DFT results

crystal; case; functional; remark; result
hydrogen-terminated silicon (100)-(2×1) with one hydrogen atom at each end of every dimer; "band of the C-C stretch of CH3 bonded to C (mixed with the wag of CH2 bonded to C and Si; one mode per cell) at the reacting site after the step Si-H* + Si(nPr)(OMe)3 → Si-Si(nPr)(OMe)2* + MeOH, cell area 1.2 nm²"; r2SCAN+rVV10; the product may have lower forms; harmonic normal-mode frequency 1048 cm⁻¹
amorphous SiO2 with 4.1 OH per nm²; "band of the O-H stretch of weakly hydrogen-bonded OH bonded to Si (the lower in wavenumber of 2 such; one mode per cell) at the reacting site before the step O-H* + O-MoCl4* → (O)2MoCl3* + HCl (earlier: MoCl5 binds at O-H and loses Cl as HCl), 1.5 nm² cell"; rev-vdW-DF2; "such values missed their lab check in r2SCAN+rVV10; one small patch, and a learned potential made the glass"; harmonic normal-mode frequency 3417 cm⁻¹
β-phase Si3N4 (0001) surface with areal densities of 6.0 NH2/nm² and 6.0 NH/nm²; "band of the rock of NH2 bonded to Si (the higher in wavenumber of 2 such; one mode per cell) at the reacting site after the step N-H* + HfCp(NMe2)3 → N-Hf(C5H5)(NMe2)2* + HNMe2, cell area 1.5 nm²"; r2SCAN+rVV10; "such values missed their lab check in r2SCAN+rVV10; the product may have lower forms"; "harmonic normal-mode frequency 949 cm⁻¹; harmonic wavenumber after deuteration (H → D) 742 cm⁻¹"
4H-SiC; complex of a C-on-Si antisite and an As-on-Si substitution, 4H polytype, charge +1, C1 symmetry, local vibrational mode: the 3rd highest of 6 found about its light atoms, mostly of atoms other than the defect's C, in a phonon gap; RPBE at r2SCAN's lattice; "its lab check passed, but had no case like this; the defect has a further local mode, which wasn't calculated"; mode frequency (harmonic) 700 cm⁻¹
hydroxylated monoclinic HfO2(-111), with 2.3 terminal OH and 2.3 bridging OH per nm²; "band of the bend of OH bonded to two Hf (mixed with the Hf-O stretch of OH bonded to two Hf; the 2nd highest in wavenumber of 3 such; one mode per cell) at the reacting site before the step O-HfCl3* + H2O → O-HfCl2(OH)* + HCl (earlier: HfCl4 binds at O-H and loses Cl as HCl), 1.3 nm² cell"; r2SCAN+rVV10; "such values missed their lab check in r2SCAN+rVV10; less sure, as it couples to atoms that were held"; harmonic normal-mode frequency 605 cm⁻¹